Calculated properties

formula; symmetry; case; method; result
Pd5PtGe3; Amm2; (010) surface, 5.8 Å film; PBE; density of states N(E) averaged over approximately E_F ± 0.2 eV 0.305 states/eV per atom
rhombohedral Ga₂TeSe; R3m; freestanding sheet, number of layers: 4; PBE+D3(BJ); "mean distance to the closest neighbouring atom 2.518 angstrom; thickness between the outermost atoms 29.17 angstrom; average interlayer distance d 8.085 angstrom"
orthorhombic titanium tungsten germanide Ti₂WGe₆; C222; (001) surface, 13.4 Å thick; PBEsol; vacuum work function 4.01 eV
RuRh3; Pm-3m; -; r²SCAN; K_0 297 GPa
rhombohedral Sb₂SSeTe; R3m; neutral antisite Te on the S sublattice, 35-atom supercell, elemental reference states; PBE+D3(BJ); ΔE_f 0.83 eV
orthorhombic Ta-Nb compound Ta₃Nb₅; Pmmm; -; optB88-vdW; cell volume per atom 18.1 Å^3/atom
monoclinic Mg₂Zn₂S₃Se; Cm; biaxially strained by +1.6% in the ordered crystal's own (101̄0) plane; SCAN; "theoretical largest eigenvalue gap in the neighborhood of the Fermi level 2.396 eV; theoretical E_LUMO − E_HOMO 2.396 eV"
trigonal GeSi₂; P3m1; Mg atom occupying a Si lattice site (next to 4 Si), 1 of 16 replaced; PBEsol; "lattice parameter along the a axis 3.905 angstrom; lattice parameter c 9.689 angstrom; average of the 4 shortest interatomic distances from the doping site 2.580 angstrom; relative change in mean atomic volume 2.365 %"